Simulation summary

K2PbO2 (space group P-1)
functional: r²SCAN+rVV10
V/N: 22 Å³/atom

AuAlTe2 (space group No. 122)
functional: r²SCAN+D4
theoretical density: 6.71 g/cm³
signed distance to the hull of all other phases (positive above): 40 meV per atom

SrBiAlO4 (space group No. 8)
functional: r²SCAN, of the electrons alone, at long wavelengths
refractive index: 2.190
refractive index anisotropy (Δn): 0.092

KIO3 (space group No. 7)
functional: DFT-r2SCAN
calculated band gap: 3.4 eV
experiment: KIO3 (P1): optical gap = 4.02 eV (single crystal, 298 K, optical absorption edge)

MgGa2Te4 (space group No. 121)
functional: r²SCAN, of the electrons alone, at long wavelengths
refractive index anisotropy (Δn): 0.111
refractive index: 2.837

Sm2CoAlO6 (space group P21/c)
functional: r²SCAN+U
shear modulus: 114 GPa
modulus of elasticity: 287 GPa

A15 Ta3Sb
functional: DFT-r2SCAN
ΔH_f: -0.2 eV per atom

YMgSn (space group I4/mmm)
functional: DFT-r2SCAN
flat-surface absorptance averaged over the solar spectrum: 51 %
localised surface plasmon Q factor (−ε_1/ε_2) for 555 nm light: 0.00
optical reflectivity at a wavelength of 555 nm: 47 %
visible light transmittance of a film 10 nm thick: 28 %
reflectivity difference ΔR between polarisations at λ = 555 nm: 1 points
E_p,mid/E_p,max of the three principal plasma energies: 1

KCaI3 (space group No. 148)
functional: r²SCAN+rVV10
ΔH_f: -1.8 eV per atom

Li2PbSe2 (space group P-3m1)
functional: r²SCAN+rVV10
calculated band gap: 1.9 eV

NbW2B4 (space group No. 71)
functional: DFT-r2SCAN
flat-surface absorptance averaged over the solar spectrum: 30 %
localised surface plasmon Q factor (−ε_1/ε_2) for 633 nm light: 0.58
optical reflectivity at a wavelength of 633 nm: 70 %
reflectivity difference ΔR between polarisations at λ = 633 nm: 4 points
E_p,mid/E_p,max of the three principal plasma energies: 1

OsP2 (space group No. 11), temperature: 300
functional: Boltzmann equation in PET-MAD, on a structure that the potential relaxed and DFT didn't
orientationally averaged κ_ph at T = 300 K from the BTE with MLIP force constants: 57.15 W/(m K)
lattice thermal conductivity along the most conductive direction at 300 K from the Boltzmann transport equation with a machine-learned potential: 73.90 W/(m K)
MLIP-BTE phonon thermal conductivity at 300 K, minimised over all directions: 39.2 W/(m K)
anisotropy factor κ_lat(max)/κ_lat(min) at T = 300 K from the BTE with MLIP force constants: 1.89
average lattice thermal conductivity without isotope scattering at 300 K from the Boltzmann transport equation with a machine-learned interatomic potential: 58.72 W/(m K)
mode-averaged relative phonon linewidth ⟨Γ/ω⟩ (MLFF + BTE, 300 K): 0.3 %